| Crystal | Symmetry | Case | Functional | Remark | Result |
|---|---|---|---|---|---|
| rhombohedral O₆S₂Sr | R3, #146 | two-dimensional crystal, layer count 1 | HSE06+D3 | - | energy of cleavage 0.09 J m⁻² |
| orthorhombic Co₂Ga₅Sr | Immm, #71 | - | r²SCAN+rVV10 | - | electronic density of states near the Fermi level (within about 0.2 eV) 0.561 states/eV per atom |
| rhombohedral Al₃AsIn₄P₆ | R3m, #160 | Ge atom occupying an In lattice site (GeIn) (site 1 of 4), 1-in-12 replacement | DFT-LDA | doubtful: it includes the strain energy of another functional's geometry | substitution energy E_sub 1.17 eV |
| Sc2In3N5 | R3m | (11-20) surface, 3.5 Å film | DFT-LDA | - | conduction band minimum below the vacuum level 3.42 eV |
| monoclinic BeP₂ | P2₁/c, #14 | - | HSE12s | - | theoretical smallest direct gap 1.760 eV |
| monoclinic Sn₂Te₅(010) surface | C2/m, #12 | slab thickness = 4.3 Å | WC | doubtful: it includes the strain energy of another functional's geometry | specific surface energy 0.36 J m⁻² |
| cubic Fe₃Ge(110) surface | Fm3̄m, #225 | slab thickness = 6.0 Å | r²SCAN | doubtful: it includes the strain energy of another functional's geometry | specific surface energy 1.71 J m⁻² |
| CaCu9Cd2 | - | (100) film, about 8 Å thick | SG4 | - | theoretical band gap Eg 0.00 eV |
| orthorhombic Ag₃Cu₃HgPt | Pmmm, #47 | - | GGA-PBEsol | - | bulk modulus K 144 GPa |
| trigonal Bi₂Hf₆Si | P31m, #157 | neutral Bi vacancy (VBi), 27-atom supercell, referenced to the pure elements | LAK | doubtful: it includes the strain energy of another functional's geometry | formation energy E_f 2.27 eV |
| rhombohedral BaO₃Ti | R3m, #160 | Na atom occupying a Ti lattice site (NaTi), 1-in-7 replacement | r²SCAN | - | total spin magnetic moment of the cell 2.999 μB; largest local spin magnetic moment μ_spin 0.210 μB |
| monoclinic FeNi₈Pt₃ | P2/m, #10 | neutral Fe-on-Pt antisite defect (FePt) (next to 2 Fe and 10 Ni), 24-atom supercell, referenced to the pure elements | HSE | doubtful: it includes the strain energy of another functional's geometry | formation energy E_f -0.09 eV |